Simulation summary

CdHg$_2$Zn$_3$S$_6$ [Pmm2]; PBE0-1/3; calculated energy band gap 3.14 eV
zinc-blende MgSe, pressure: 0.5 GPa; AM05; volume per atom 26.7 Å3/atom
CaGaAlS$_4$ [Cmcm]; r²SCAN; average electron effective mass 0.49 m0
MgZrN2 [R-3m], at 15 GPa; vdW-DF-C09; volume per atom 10.7 Å3/atom
CaZnBr$_2$ [R-3m], with the lattice vectors of CaHgBr$_2$; r²SCAN (remark: without LO-TO splitting); top zone-centre optical mode 241 cm-1
SrCa3Sb4N4 [Cm]; optB86b-vdW (remark: doubtful: it includes the strain energy of another functional's geometry); formation energy per atom -0.66 eV/atom
AgAl$_3$Sb$_2$Te$_2$ [P-4m2]; PET-MAD-S 1.6 (machine-learned potential); bulk modulus B 47 GPa
CuYGe [P63mc]; PET-OMAD-S (machine-learned potential); lowest Γ-point phonon frequency excluding acoustic modes (imaginary reported as negative) 95.01 cm-1
Al$_3$As$_2$Sb [Imm2], biaxially strained by +4.5% in the (010) plane; PET-OMat-S (machine-learned potential); E$_{strain}$ 39.17 meV/atom; average in-plane normal stress (+ tensile, − compressive) 5.088 GPa
Al$_2$Y [I4/mmm], with the lattice vectors of Mg$_2$Y; HSE06; D(E) averaged from about 0.2 eV below to about 0.2 eV above E$_F$ 0.762 states/eV per atom; mean Fermi velocity ⟨v$_F$⟩ 5.670 10⁵ m/s
ordered YCuGe$_{0.5}$Sn$_{0.5}$ [P-6m2]; PBEsol; calculated energy band gap 0.00 eV
MoSbBi [I4/mmm], pressure: 4 GPa; rVV10; volume per atom 24.7 Å3/atom
BeAl2SiAs4 [I-42m]; r²SCAN; calculated energy band gap 1.51 eV
Nb5Al [Cmmm]; r²SCAN; lowest Γ-point phonon frequency excluding acoustic modes (imaginary reported as negative) 109.8 cm-1
low quartz (SiO$_2$); HSE06; calculated energy band gap 7.81 eV [experiment: band gap 9.0 eV (quartz, approximate)]
ordered CsBa$_{0.5}$Sr$_{0.5}$Cl$_3$ [P4/m]; ωB97X; volume per atom 37.7 Å3/atom
Cd2Mg4SOTe4 [C2]; LDA (remark: doubtful: it includes the strain energy of another functional's geometry); formation energy per atom -0.91 eV/atom
ordered Cd$_{0.25}$Zn$_{0.75}$Te$_{0.5}$S$_{0.5}$ [Amm2]; Stillinger-Weber (force field); bulk modulus B 77 GPa
Cd2SnS4 [I-42m]; PET-OMat-S (machine-learned potential); formation energy per atom -0.51 eV/atom
CdAlPS [R3m]; r²SCAN; formation energy per atom -0.78 eV/atom
Cu2 Ge2 Nd1 [I4/mmm, #139]; PBEsol+SOC; D(E) averaged from about 0.2 eV below to about 0.2 eV above E$_F$ 1.171 states/eV per atom; largest local magnetic moment (spin contribution) 2.977 μ_B; magnitude of the largest atomic orbital magnetic moment 2.191 μ_B
FePtNi$_2$ [P4/mmm]; LDA; total magnetic moment per atom 1.13 μ_B/atom
Hf$_3$SnO$_8$ [P2]; HSE06; calculated energy band gap 5.51 eV
Ti$_6$NbMoC$_4$ [R3m]; r²SCAN; volume per atom 13.1 Å3/atom